Calculated properties

## RhPdBe2 in P4/mmm
DFT (r2SCAN) results
phonon-limited resistivity at 300 K along the best direction in r2SCAN: 4.65 μΩ cm
ratio of the highest to the lowest resistivity by direction in r2SCAN: 1.04
phonon-limited resistivity at 77 K by Ziman's formula in r2SCAN: 0.50 μΩ cm
rise of the phonon-limited resistivity with temperature at 300 K in r2SCAN: 0.42 % per K
Drude lifetime of the electrons at 300 K in r2SCAN: 23.9 fs
plasma energy in r2SCAN: 6.56 eV

## YThB4C2 in Pmm2
DFT (r2SCAN) results
phonon-limited resistivity at 300 K along the best direction in r2SCAN: 18.38 μΩ cm
ratio of the highest to the lowest resistivity by direction in r2SCAN: 1.53
phonon-limited resistivity at 77 K by Ziman's formula in r2SCAN: 1.45 μΩ cm
rise of the phonon-limited resistivity with temperature at 300 K in r2SCAN: 0.483 % per K
Drude lifetime of the electrons at 300 K in r2SCAN: 11.8 fs
plasma energy in r2SCAN: 4.44 eV

## ScNbB4 in P6/mmm
DFT (r2SCAN) results
phonon-limited resistivity at 300 K along the best direction in r2SCAN: 7.08 μΩ cm
ratio of the highest to the lowest resistivity by direction in r2SCAN: 1.74
phonon-limited resistivity at 77 K by Ziman's formula in r2SCAN: 0.37 μΩ cm
rise of the phonon-limited resistivity with temperature at 300 K: 0.526 % per K
Drude lifetime of the electrons at 300 K in r2SCAN: 30.2 fs
plasma energy in r2SCAN: 4.43 eV

## ordered TiZnGa0.5Al1.5 in Cmmm
DFT (r2SCAN) results
phonon-limited resistivity at 300 K along the best direction in r2SCAN: 6.77 μΩ cm
ratio of the highest to the lowest resistivity by direction in r2SCAN: 1.21
phonon-limited resistivity at 77 K by Ziman's formula in r2SCAN: 0.66 μΩ cm
rise of the phonon-limited resistivity with temperature at 300 K in r2SCAN: 0.403 % per K
Drude lifetime of the electrons at 300 K in r2SCAN: 26.3 fs
plasma energy in r2SCAN: 4.95 eV

## Zr6OsSb2 in P-62m
DFT (r2SCAN) results
phonon-limited resistivity at 300 K along the best direction in r2SCAN: 74.35 μΩ cm
ratio of the highest to the lowest resistivity by direction in r2SCAN: 4.22
phonon-limited resistivity at 77 K by Ziman's formula in r2SCAN: 32.25 μΩ cm
rise of the phonon-limited resistivity with temperature at 300 K in r2SCAN: 0.34 % per K
Drude lifetime of the electrons at 300 K in r2SCAN: 3.4 fs
plasma energy in r2SCAN: 3.07 eV

## HfBi in P4/nmm
DFT (r2SCAN) results
phonon-limited resistivity at 300 K along the best direction in r2SCAN: 22.68 μΩ cm
ratio of the highest to the lowest resistivity by direction in r2SCAN: 3.28
phonon-limited resistivity at 77 K by Ziman's formula in r2SCAN: 6.38 μΩ cm
rise of the phonon-limited resistivity with temperature at 300 K in r2SCAN: 0.34 % per K
Drude lifetime of the electrons at 300 K in r2SCAN: 9.1 fs
plasma energy in r2SCAN: 4.27 eV

## ScPd3Ag in Cmmm
DFT (r2SCAN) results
phonon-limited resistivity at 300 K along the best direction in r2SCAN: 5.81 μΩ cm
ratio of the highest to the lowest resistivity by direction in r2SCAN: 1.63
phonon-limited resistivity at 77 K by Ziman's formula in r2SCAN: 1.08 μΩ cm
rise of the phonon-limited resistivity with temperature at 300 K in r2SCAN: 0.36 % per K
Drude lifetime of the electrons at 300 K in r2SCAN: 38.0 fs
plasma energy in r2SCAN: 4.35 eV

## Hf2BeSiTe in P-6m2
DFT (r2SCAN) results
phonon-limited resistivity at 300 K along the best direction in r2SCAN: 19.11 μΩ cm
ratio of the highest to the lowest resistivity by direction in r2SCAN: 1.1
phonon-limited resistivity at 77 K by Ziman's formula in r2SCAN: 2.93 μΩ cm
rise of the phonon-limited resistivity with temperature at 300 K: 0.39 % per K
Drude lifetime of the electrons at 300 K in r2SCAN: 31.4 fs
plasma energy in r2SCAN: 2.81 eV

## KCu2BeS3 in Pmm2
DFT (r2SCAN) results
phonon-limited resistivity at 300 K along the best direction in r2SCAN: 55.28 μΩ cm
ratio of the highest to the lowest resistivity by direction in r2SCAN: 45.82
phonon-limited resistivity at 77 K by Ziman's formula in r2SCAN: 16.63 μΩ cm
rise of the phonon-limited resistivity with temperature at 300 K: 0.37 % per K
Drude lifetime of the electrons at 300 K in r2SCAN: 10.9 fs
plasma energy in r2SCAN: 2.10 eV

## fluorite-type platinum dialuminide
DFT (r2SCAN) results
phonon-limited resistivity at 300 K along the best direction in r2SCAN: 6.92 μΩ cm
ratio of the highest to the lowest resistivity by direction in r2SCAN: 1
phonon-limited resistivity at 77 K by Ziman's formula in r2SCAN: 1.00 μΩ cm
rise of the phonon-limited resistivity with temperature at 300 K in r2SCAN: 0.38 % per K
Drude lifetime of the electrons at 300 K: 10.6 fs
plasma energy in r2SCAN: 8.17 eV

## PrPd5Zn2 in I4/mmm
DFT (r2SCAN) results
phonon-limited resistivity at 300 K along the best direction in r2SCAN: 16.37 μΩ cm
ratio of the highest to the lowest resistivity by direction in r2SCAN: 1.1
phonon-limited resistivity at 77 K by Ziman's formula in r2SCAN: 3.30 μΩ cm
rise of the phonon-limited resistivity with temperature at 300 K in r2SCAN: 0.35 % per K
Drude lifetime of the electrons at 300 K in r2SCAN: 21.1 fs
plasma energy in r2SCAN: 3.65 eV

## Th2BiSb in P4/mmm
DFT (r2SCAN) results
phonon-limited resistivity at 300 K along the best direction in r2SCAN: 26.93 μΩ cm
ratio of the highest to the lowest resistivity by direction in r2SCAN: 1.01
phonon-limited resistivity at 77 K by Ziman's formula in r2SCAN: 6.03 μΩ cm
rise of the phonon-limited resistivity with temperature at 300 K in r2SCAN: 0.34 % per K
Drude lifetime of the electrons at 300 K in r2SCAN: 8.4 fs
plasma energy in r2SCAN: 4.65 eV

## Ni5Be2H2 in I4/mmm
DFT (r2SCAN) results
phonon-limited resistivity at 300 K along the best direction in r2SCAN: 5.36 μΩ cm
ratio of the highest to the lowest resistivity by direction in r2SCAN: 2.07
phonon-limited resistivity at 77 K by Ziman's formula: 0.58 μΩ cm
rise of the phonon-limited resistivity with temperature at 300 K in r2SCAN: 0.486 % per K
Drude lifetime of the electrons at 300 K in r2SCAN: 32.7 fs
plasma energy in r2SCAN: 4.81 eV

## KIr2P2 in I4/mmm
DFT (r2SCAN) results
phonon-limited resistivity at 300 K along the best direction in r2SCAN: 15.53 μΩ cm
ratio of the highest to the lowest resistivity by direction in r2SCAN: 10.22
phonon-limited resistivity at 77 K by Ziman's formula in r2SCAN: 3.09 μΩ cm
rise of the phonon-limited resistivity with temperature at 300 K in r2SCAN: 0.38 % per K
Drude lifetime of the electrons at 300 K: 17.6 fs
plasma energy in r2SCAN: 3.54 eV

## VReRhGa in F-43m
DFT (r2SCAN) results
phonon-limited resistivity at 300 K along the best direction in r2SCAN: 47.51 μΩ cm
ratio of the highest to the lowest resistivity by direction in r2SCAN: 1
phonon-limited resistivity at 77 K by Ziman's formula in r2SCAN: 6.70 μΩ cm
rise of the phonon-limited resistivity with temperature at 300 K in r2SCAN: 0.368 % per K
Drude lifetime of the electrons at 300 K in r2SCAN: 27.8 fs
plasma energy in r2SCAN: 1.93 eV

## Sc3N2S in P-3m1
DFT (r2SCAN) results
phonon-limited resistivity at 300 K along the best direction in r2SCAN: 11.80 μΩ cm
ratio of the highest to the lowest resistivity by direction in r2SCAN: 5.44
phonon-limited resistivity at 77 K by Ziman's formula in r2SCAN: 0.63 μΩ cm
rise of the phonon-limited resistivity with temperature at 300 K in r2SCAN: 0.482 % per K
Drude lifetime of the electrons at 300 K in r2SCAN: 20.7 fs
plasma energy in r2SCAN: 3.82 eV